DFT results

Calculations on the (0001) surface of HoRh3Ge7 (holmium rhodium germanide) in R-3c, no. 167 with r²SCAN+rVV10 yield a work function of 4.32 eV.